Compound & Symmetry & System & Functional & Remark & Result \\
\hline
PbSWO6 & P3 & - & DFT-r2SCAN & - & volume 15 A^3/atom \\
F4 Mg1 Rb1 Tl1 & I4mm & - & SevenNet-l3i5 (machine-learned potential) & - & enthalpy of formation -2.9 eV atom⁻¹ \\
Hf1 O8 Si1 Sn2 & C2/m & - & DFT-PBEsol & - & enthalpy of formation -2.4 eV atom⁻¹ \\
Sn2PtS6 & P-3m1 & - & SCAN+rVV10 & - & CBM effective mass 0.47 m_e \\
CoAl7 & Fm-3m & on the lattice of CoPd7 & DFT-PBEsol & - & magnetic moment 0.0 μ_B/atom \\
Mg1 Na2 Si1 Te4 & I-42m & - & DFT-HSE06 & - & enthalpy of formation -0.7 eV atom⁻¹ \\
FeO & Cmc21 & on the lattice of MnO & PBEsol+DMFT & - & computed E$_{g}$ 1.1 eV \\
Cu1 Ga1 Rh2 & Fm-3m & - & DFT-r2SCAN & - & enthalpy of formation -0.4 eV atom⁻¹ \\
Mg4 S2 Se1 Te1 & Cm & - & DFT-r2SCAN & doubtful & hole effective mass m$_{h}$* harmonically averaged over directions 0.664 m_e \\
Ru2 Sc3 Zn1 & P4/mmm & - & DFT-PBEsol & without LO-TO splitting & top zone-centre optical mode 311 cm⁻¹ \\
CdZn2O3 & P31m & - & DFT-r2SCAN & - & min. optical phonon freq. at Γ (imag. as negative) 73.97 cm⁻¹; directionally averaged lattice thermal conductivity κ$_{L}$ at room temperature 10.02 W/(m K); 300 K lattice thermal conductivity (LTC) transverse to the c axis 10.23 W/(m K); κ$_{ph}$ ∥ c at room temperature 9.605 W/(m K); κ$_{l}$,avg (300 K, no isotope scattering) 10.42 W/(m K) \\
Ta5 Zn1 & P-62m & - & DFT-PBEsol & - & c-axis resistivity scaling figure of merit (ρ$_{0λ}$) 8.489 10⁻¹⁶ Ω m² \\
Ta8Cd & I4/mmm & - & PET-OMat-S (machine-learned potential) & without LO-TO splitting & top zone-centre optical mode 168 cm⁻¹ \\
Ruddlesden–Popper caesium tetrachlorocadmate & - & - & DFT-PBEsol & - & min. optical phonon freq. at Γ (imag. as negative) 41.37 cm⁻¹ \\
Ru2Pt & I4/mmm & - & DFT-PBEsol & - & product of resistivity and electron mean free path in the ab plane 4.358 10⁻¹⁶ Ω m²; c-axis resistivity scaling figure of merit (ρ$_{0λ}$) 9.773 10⁻¹⁶ Ω m² \\
K1 Na1 P2 Zn2 & P4mm & - & DFT (LDA) & doubtful & hole effective mass m$_{h}$* harmonically averaged over directions 0.455 m_e \\
Na2PtIBr5 & P1 & - & PET-MAD-S 1.6+D3(BJ) (machine-learned potential) & - & Hill shear modulus 8.76 GPa; E$_{Hill}$ 22.68 GPa; maximum zone-centre phonon frequency ω$_{max}$ of the modelled cell 220.3 cm⁻¹; mixing energy relative to Na$_{2}$PtI$_{6}$ and Na$_{2}$PtBr$_{6}$ in the R-3 structure 4.964 meV/atom; Poisson's ratio from the Hill-averaged bulk and shear moduli 0.295 \\
Hf2 Pt1 Ta3 & R-3m & - & PET-OMat-S (machine-learned potential) & - & C$_{44}$ 60.64 GPa; Poisson's ratio from the Hill-averaged bulk and shear moduli 0.352; isotropic aggregate V$_{P}$ 3.852 km/s; transverse wave speed c$_{T}$ in a polycrystalline solid 1.840 km/s; Debye temperature from elastic wave velocities 229.4 K \\
In4 N4 S1 Zn1 & R3m & - & PET-OMat-S (machine-learned potential) & - & K$_{0}$ 107 GPa \\
Au3 Li1 Y4 & P4/mmm & +1.2% isotropic strain within the (001) plane & DFT-PBEsol & - & near-Fermi-level density of states (DOS, window half-width ≈ 0.2 eV) 0.703 states/eV per atom; total energy per atom referenced to zero strain 2.609 meV/atom; direction-averaged in-plane stress σ$_{ip}$ (positive for tension) 1.448 GPa \\
Pb4GeSn3 & Amm2 & -1.6% biaxial strain in the (010) plane & DFT (LDA) & - & volume 35 A^3/atom \\
Au3AgZn2 & P4/mmm & - & DFT-r2SCAN & - & theoretical density 14.15 g/cm3; mean nearest-neighbour distance 2.723 Å; mean separation ⟨d⟩ between silver and its 12 closest neighbors 2.965 Å \\
Hf1 S1 Sc1 & P4/nmm & - & SevenNet-0 (machine-learned potential) & - & Hill shear modulus 29.45 GPa; E$_{Hill}$ 80.14 GPa; C$_{11}$ 117.8 GPa; C$_{12}$ 85.52 GPa; C$_{13}$ 72.84 GPa; C$_{33}$ 172.0 GPa \\
Ir1 Rh1 W2 & Cmmm & - & PET-MAD-S 1.6 (machine-learned potential) & - & enthalpy of formation -0.2 eV atom⁻¹ \\
C5 Si3 Ta2 & P3m1 & -2.25% [0001] uniaxial strain & DFT (LDA) & - & computed E$_{g}$ 0.0 eV \\
Al1 Sc1 Zr2 & I-4m2 & - & DFT-PBEsol & - & volume 20 A^3/atom \\
Cu1 In3 Mg3 Rh2 & P-62m & - & DFT-PBEsol & - & volume 17 A^3/atom \\
Cu1 Hf1 Ta1 & P4/nmm & - & HSE12 & - & min. optical phonon freq. at Γ (imag. as negative) 72.00 cm⁻¹ \\
Mg5 O7 Zn2 & I4/mmm & under an applied pressure of 10 GPa & DFT-r2SCAN & - & directionally averaged lattice thermal conductivity κ$_{L}$ at room temperature 30.08 W/(m K); 300 K lattice thermal conductivity (LTC) transverse to the c axis 33.69 W/(m K); κ$_{l}$,avg (300 K, no isotope scattering) 31.54 W/(m K) \\
Ru1 Sc1 Zn2 & I4/mmm & - & DFT-r2SCAN & - & near-Fermi-level density of states (DOS, window half-width ≈ 0.2 eV) 0.341 states/eV per atom; mean Fermi speed 6.420 10⁵ m/s; isotropically averaged Drude plasma energy 5.077 eV; ab-plane unscreened plasma frequency 5.409 eV; bare c-axis plasma frequency ω$_{p}$,c 4.337 eV; directionally averaged resistivity–mean free path product 12.81 10⁻¹⁶ Ω m² \\
ZrIr2Ga & P4/mmm & - & vdW-DF3-opt1 & - & volume 16 A^3/atom \\
BaZnO$_{2}$ (barium zinc oxide) & P3$_{1}$21 & -1.2% [0001] uniaxial strain & DFT-r2SCAN & - & computed smallest valence-to-conduction band gap at the same k-point 2.924 eV \\